First-principles data

amorphous In-Zn oxide (In:Zn = 1:3), In atom (bonded to 5 O; 2.62 Å from the defect) at interstitial H (charge +1; as a hydroxyl; nearest metals Zn at 2.4 Å, Zn at 2.5 Å, Zn at 2.5 Å, Zn at 2.5 Å and In at 2.6 Å); DFT (r2SCAN) (remark: not checked against measurements; a learned potential made the glass; without the cell's charged background, about 0.2 eV higher per unit of positive charge; with the core hole its sign may differ); initial-state contribution to the In 1s binding energy shift from the average over In atoms in the defect-free film 0.25 eV; In 1s binding energy shift without final-state effects, relative to the same atom in the absence of the defect 0.07 eV